Crystal, Symmetry, Theory, Bulk modulus B0 [GPa]
MgBeGe2Sb4, I-4, MACE-MPA-0 (machine-learned potential), 52
NaGaH4, F-43m, PBEsol, 15
InSc2Zr, P4/mmm, PBEsol, 77
CaLuS2, R-3m, PBEsol, 84
Pb2TiF8, C2/m, LDA, 83
LaNi2Al3, P6/mmm, MACE-MPA-0 (machine-learned potential), 97
MgY3O, Pm-3m, MACE-MPA-0 (machine-learned potential), 73
Ru2PdPtO8, Immm, SevenNet-0 (machine-learned potential), 235
V9Ti2Re, Cmmm, PBEsol, 192
Nb4Au, Fmmm, PBEsol, 188
Ti3W5, Pmm2, PET-OMAD-S (machine-learned potential), 219
Mg6Ag2Pd, P-3m1, MACE-MPA-0 (machine-learned potential), 52